An ordered monolayer of the thiol C6H5F9S (R-SH → RS* + ½ H2, R = 1H,1H,2H,2H-perfluorohexyl) on clean NiAl(110) surface was studied in rev-vdW-DF2 (remark: this kind of calculation missed its lab check), where its most stable coverage by energy per molecule (among 2.47, 2.89 and 3.46) equals 3.46 molecules/nm².
An ordered monolayer of the phosphonic acid C4H11O3P (R-PO(OH)2 → RPO3H* + H*, R = butyl, H* on a surface anion) on bare tetragonal SrTiO3(001), TiO2-ended was studied in optB88-vdW on rev-vdW-DF2 geometries (remark: this kind of calculation missed its lab check; at one density or more, a proton has passed between the heads, so the equation gives their average form), where its most stable coverage by energy per molecule (among 2.2, 3.3 and 4.95) equals 3.30 molecules/nm².
An ordered monolayer of the alkene C14H28 (Ge-H* + R-CH=CH2 → Ge-CH2CH2R*, R = dodecyl) on H-terminated Ge(111) (one H per surface Ge atom) was studied in r²SCAN+rVV10 on rev-vdW-DF2 geometries (remark: this kind of calculation missed its lab check), where its most favorable packing density by energy per molecule (3.61 or 4.81) equals 4.81 molecules/nm².
Within optB88-vdW on rev-vdW-DF2 geometries, an ordered monolayer of the silanetriol C8H20O3Si (O-H* + R-Si(OH)3 → O-Si(OH)2R* + H2O, R = octyl) on hydroxylated m-HfO2(-111), 2.3 terminal OH nm⁻² and 2.3 bridging OH nm⁻² (remark: this kind of calculation missed its lab check; the silanes aren't cross-linked; at one density or more, protons moved, so the layer isn't quite the equation's product; at one density or more, includes a rearrangement of the surface) is found to have a most favorable packing density by energy per molecule (2.29 or 4.58) of 2.29 molecules/nm².
An ordered monolayer of the amine C8H19N (R-NH2 → RNH2*, R = octyl) on pristine (111) facet of Ir was studied in optB88-vdW on rev-vdW-DF2 geometries (remark: this kind of calculation missed its lab check), where its most stable coverage by energy per molecule (among 3.93, 4.49 and 5.24) equals 3.93 molecules/nm².
An ordered monolayer of the alkyne C12H5F17 (R-C≡CH → RCC* + ½ H2, R = 1H,1H,2H,2H-perfluorodecyl) on bare Pt(111) was studied in rev-vdW-DF2 (remark: this kind of calculation missed its lab check), where its most stable coverage by energy per molecule (among 2.5, 3 and 3.75) equals 2.50 molecules/nm².
Within r²SCAN+rVV10 on rev-vdW-DF2 geometries, an ordered monolayer of the carboxylic acid C7H6O2 (R-COOH → RCOO* + ½ H2, R = phenyl) on bare Ag(111) (remark: this kind of calculation missed its lab check) is found to have a most stable coverage by energy per molecule (among 3.47, 3.97 and 4.63) of 4.63 molecules/nm².
An ordered monolayer of the thiol C11H24S (R-SH → RS* + ½ H2, R = undecyl) on bare RuAl(110) was studied in rev-vdW-DF2 (remark: this kind of calculation missed its lab check; r2SCAN+rVV10's magnetism here may be an artefact), where its most stable coverage by energy per molecule (among 3.19, 3.99 and 5.32) equals 3.99 molecules/nm².
An ordered monolayer of the carboxylic acid C12H25NO2 (R-COOH → RCOO* + H*, R = 11-aminoundecyl, H* on a surface anion) on pristine α-Al2O3(0001) was studied in BEEF-vdW on rev-vdW-DF2 geometries (remark: this kind of calculation missed its lab check), where its most stable coverage by energy per molecule (among 2.56, 3.41 and 5.11) equals 3.41 molecules/nm².
Within optB88-vdW on rev-vdW-DF2 geometries, an ordered monolayer of the thiol C12H26S (R-SH → RS* + ½ H2, R = dodecyl) on bare Ni(111) (remark: this kind of calculation missed its lab check; at one density or more, not fully relaxed) is found to have a most stable coverage by energy per molecule (among 3.85, 4.81 and 5.5) of 5.50 molecules/nm².
An ordered monolayer of the alkyne C14H26 (R-C≡CH → RCC* + ½ H2, R = dodecyl) on pristine (110) facet of Ta was studied in BEEF-vdW on rev-vdW-DF2 geometries (remark: this kind of calculation missed its lab check), where its most stable coverage by energy per molecule (among 3.72, 4.35 and 5.21) equals 4.35 molecules/nm².
An ordered monolayer of the thiol C6H6S (R-SH → RS* + H*, R = phenyl, H* on a surface anion) on clean MgO(100) surface was studied in r²SCAN+rVV10 on rev-vdW-DF2 geometries (remark: this kind of calculation missed its lab check; at one density or more, protons moved, so the layer isn't quite the equation's product), where its most stable coverage by energy per molecule (among 3.25, 3.79 and 4.55) equals 3.25 molecules/nm².